r2SCAN+D3(BJ)-ATM predicts that RaLi₂GeSe₄ (space group I-42m) (+1.6% biaxial strain in the (001) plane) has an atomic volume of 26.9 Å³/atom. DFT (PBEsol) predicts that Ba₄P₂S (space group Cmce) (remark: doubtful) has an average high-frequency dielectric constant of 8.557 and a static refractive index n(0) averaged over directions of 2.925. M06-2X gives ScAg₂NaCl₆ (space group R-3) a computed VBM–CBM gap of 7.67 eV. DFT (LDA) predicts that PtSnS₂Te₂ (space group P3m1) (+2% biaxial strain in the (0001) plane) has a near-Fermi-level density of states (DOS, window half-width ≈ 0.2 eV) of 0.328 states/eV per atom. PET-OMat-S (machine-learned potential) predicts that Cu₃GeN (space group Pm-3m) has an atomic volume of 12.7 Å³/atom. PET-OMat-S (machine-learned potential) predicts that Sr2SnSe3 (space group P-3m1) has an atomic volume of 30.4 Å³/atom. SevenNet-l3i5 (machine-learned potential) gives BiAl₂SbO₈ (space group Immm) a formation energy of -1.85 eV/atom. DFT (r2SCAN) predicts that CaAlF6 (space group Fm-3m) (+1.5% uniaxial strain along [111]) has a unit-cell edge length a of 8.076 Å, a theoretical density of 2.284 g/cm^3, a mean nearest-neighbour distance of 1.849 Å, a minimum first-shell coordination distance d_min of Ca of 2.246 Å, a longest Ca bond length in the first coordination shell of 2.246 Å and a mean strain normal to the load axis of -0.676 %. hybrid DFT (HSE06) gives Na2TiF6 (space group P-62m) (on the lattice of Na2ZrF6) a computed smallest direct gap of 5.919 eV. DFT (PBEsol) gives Al₅Ga₂As₂Sb₅ (space group R3m) (+1.2% uniaxial strain along [0001]) an energy relative to the unstrained structure of 1.212 meV per atom and a uniaxial normal stress (compression negative) of 1.194 GPa. PET-OMat-S (machine-learned potential) gives Fe3CoNi (space group Cmcm) (remark: doubtful: the cell and its end members may not have kept one structure) an excess enthalpy over a mechanical mixture of Fmmm Fe₃Co₂ and Fmmm Fe₃Ni₂ of 43.61 meV per atom. DFT (PBEsol) predicts that In2NSb (space group R3m) has a Drude plasma energy ħω_p averaged over directions of 4.120 eV, an intraband plasma energy for polarisation parallel to the basal plane of 4.527 eV, a ρ × λ (directional average) of 19.14 10⁻¹⁶ Ω m² and an in-plane ρλ product of 16.71 10⁻¹⁶ Ω m². DFT (PBEsol) gives Pt₂YMg (space group Fm-3m) a bulk modulus B0 of 121 GPa. vdW-DF-cx predicts that Sn₂Mg (space group R32) (on the lattice of MgIn2) (remark: doubtful) has a near-Fermi-level density of states (DOS, window half-width ≈ 0.2 eV) of 0.473 states/eV per atom. DFT (r2SCAN) predicts that MgCd4S2Se3 (space group R3m) has a directionally averaged hole effective mass (harmonic mean) of 0.348 m₀. hybrid DFT (HSE06) gives ordered Cd₂Sn₀.₅Ge₀.₅O₄ (space group C2/m) (+0.5% biaxial strain in the (010) plane) a lowest zone-center optical phonon frequency (negative if imaginary) of 63.59 1/cm.